According to PBE+U, FeO8V3Zn2 [No. 12] has a formation enthalpy of -2.21 eV/atom.